First-principles data

Calculations on the (B_C + B_C) complex in 4H-SiC (4H polytype, charge 0, on the C site with 4 Si at 1.89 Å, atom: C with 4 Si at 1.89 to 1.91 Å, 3.2 Å from the defect) with r2SCAN yield a QTAIM atomic charge of C in the ground state of -2.67 e and a Δq_Bader(C) relative to the pristine bulk of 0.06 e.
Calculations on antipolar Pbca-Hf0.5Zr0.5O2 with 18.8% of the host cations replaced by thulium and 4.69% of the oxygen sites left vacant to compensate (zero stress, one Hf13Zr13Tm6O61 special quasirandom structure (SQS)) with r2SCAN+rVV10 (remark: not checked against measurements; a more distorted form of the stress-free antipolar phase is lower) yield a minimum pseudocubic lattice parameter of 5.094 angstrom, a second-longest pseudocubic lattice parameter of 5.134 angstrom and a longest pseudocubic axis of 5.215 angstrom.
Calculations on N at the bcc W Σ9 (114)[1-10] symmetric tilt GB (one solute per 0.85 nm² of boundary area) with r2SCAN (remark: not checked against measurements) yield an E_seg^FS (interstitial site in bulk W → most stable site on either fracture surface, negative = bound) of -4.00 eV.
With PBEsol ΔSCF on r2SCAN+rVV10 geometries, we obtain for a Si atom (in ClSi; bonded to Cl, and to 4 Ta of the surface) of reacted Si2Cl6 (split into ClSi (on Ta), 5 × Cl (on Ta) and Si (on Ta)) on clean Ta(110) (adsorbed at a surface density of 0.81 × 10¹⁴ per cm²) (remark: not checked against measurements; other products may be lower) a work-function-corrected Si 2p3/2 BE shift (adsorbate-free surface Φ added) relative to Si bonded to 3 Cl and Si in gas-phase Si2Cl6 of -5.04 eV.
With r2SCAN+rVV10, we obtain for the 6-cation-layer rutile (P42/mnm) SnO2(100) slab in vacuum (2×1 supercell, on each face 1 × (3 O → 2 N) per 30 Å²) (remark: not checked against measurements) a separation of cation layers 1 and 2 (layer 1 outermost, mean of the two faces) of 2.270 angstrom, a separation of cation layers 2 and 3 (layer 1 outermost, mean of the two faces) of 2.396 angstrom and a separation of cation layers 3 and 4 (layer 1 outermost, mean of the two faces) of 2.377 angstrom.
Calculations on vacancy-mediated migration of Fe in TaTiN2 (I4_1/amd) (ordered compound, not a random alloy, X_N–V_N pair (X = migrating atom)) with optB86b-vdW on r2SCAN geometries (remark: the same calculation in r2SCAN missed its lab check) yield a diffusion activation energy at constant vacancy concentration of 1.85 eV.
Calculations on the aqueous cleavage of the Sc-O bond of ScF2(H2O)-OSc(OH)2(H2O) (a cluster model of Sc2O3) by F⁻ (3 further explicit waters, etchant at 1 mol/L, a path on which the metal first binds the new group) with ωB97M-V/SMD//B3LYP-D4 (remark: this method missed its lab check; includes the metal's uptake of water; the metal may hold too few waters; forms with a further bridge, which can be much lower, were left out) yield a ΔG of the product complex vs. separated reactants (25 °C) of -74.7 kJ mol⁻¹.
With r2SCAN on HSE06 geometries, we obtain for the (S_O + W_Hf) complex in m-HfO2 (charge -1, spin 3/2, on the O site with 3 Hf at a mean 2.08 Å, about C1 symmetry, nucleus: Hf with 7 O at 1.99 to 2.28 Å, 3.84 Å from the atom with the most spin) (remark: hardly checked against measurements for such a metal; the isotropic part lacks core polarization) an A_iso(¹⁷⁷Hf) of 4.66 MHz and a ¹⁷⁷Hf dipolar HFC A_dip (A∥ = A_iso + 2A_dip) of -0.38 MHz.
With PBEsol with spin–orbit coupling + Landauer transport, we obtain for interstitial O at the asymmetric 52.2° grain boundary (3 -4 0)/(2 -11 10) (Σ75) in fcc Ir (site ranked 2 of 132 from the most stable by a learned potential, 0.9 solute atoms per nm²) (remark: the same calculation in r2SCAN missed its lab check on pure metals' clean boundaries) a solute-induced increase in specific grain boundary resistance of 0.009 fΩ m², an area-specific resistance of 0.620 fΩ m², an average reflection probability R for electrons incident from the (3 -4 0) grain of 54.8 %, an average reflection probability R for electrons incident from the (2 -11 10) grain of 54.3 % and a Landauer conductance per unit area of 0.8792 ×10¹⁵ S/m².
Calculations on monolayer SnTe in the SnS structure (+2% strain in the ZZ direction, AC lattice constant fixed, relaxed from a polar geometry) with LDA (remark: not checked against measurements; it has no polar well) yield a valence band maximum with respect to the top-surface vacuum level of -4.156 eV and a conduction band edge with respect to the vacuum level above the slab of -3.745 eV.
With r2SCAN+rVV10 with HSE06 band edges, we obtain for a P_i center in ordered AlSb0.75As0.25 (P-43m) (ordered phase of the alloy) (remark: a lower state may be missing; the guest may have taken a host atom's site; a charge may not be stable; a further charge may be stable) a most positive stable charge state of 3 e.
With HSE06, we obtain for the (Va_Se + H_i) complex in ZnSe (most stable geometry for each charge state) (remark: not checked against measurements) a ΔV_rel (q = +1, EF = EV) of 1.8 Å3, a relaxation volume for q = +1, EF at the CBM of 13.4 Å3, a lower bound over defect orientations of the formation energy change per unit tensile biaxial strain in the (001) plane, charge +1, Fermi level at VBM of -27 meV/%, a biaxial strain coefficient of the defect formation energy ((001) plane, tensile positive), highest value over all orientations, charge state +1, Fermi energy at the valence-band edge of 36 meV/%, a strain derivative of the defect formation energy for uniaxial stress along [110] (tensile strain positive), charge state +1, EF at the VBM, minimum over defect orientations of -19 meV/% and a max ∂E_form/∂ε for [110] uniaxial stress, tension positive, maximum taken over orientations, charge state q = +1, εF = VBM of 55 meV/%.
Calculations on a 4-atom Rh cluster on bare monoclinic WO3(001) (unreacted with the surface) with PBEsol (remark: the same calculation in r2SCAN+rVV10 missed its lab check) yield an E_upright/heaped − E_flat of 0.20 eV.
With LAK on r2SCAN geometries, we obtain for an O atom (bonded to 2 In and 1 Ga; 3.62 Å from the defect) at an O vacancy (charge 0; the missing O was bonded to 3 In; nearest metals In at 1.9 Å, In at 1.9 Å, In at 2.5 Å, In at 3.0 Å and Ga at 3.4 Å) in amorphous mixed oxide of indium, gallium and zinc in the atomic proportions 3:2:1 (remark: such values missed their lab check; a learned potential made the glass) a ¹⁷O quadrupole coupling constant (C_Q) of 5.13 MHz.
Calculations on the gas-phase protolysis NbCl4I + HI → NbCl3I2 + HCl with PBE0-D3(BJ)//ωB97X-D3(BJ) (remark: the same calculation in ωB97M-V missed its lab check on activation energies) yield an enthalpy of the singlet transition state relative to the separated reactants at 298 K of 13.0 kJ mol⁻¹.
Calculations on Al on Ga's site near the interface of amorphous Al2O3 on amorphous InGaZnO4 (2.2 Å into the amorphous InGaZnO4 from interface 1, at a site bonded to 5 O) with HISS (remark: one site in one model; includes a wider rearrangement of the stack; involves a charge at which the stack's own anions bond to each other; the same calculation in HSE06 missed its lab check) yield an effective correlation energy U_eff at charge state +1 of -1.03 eV.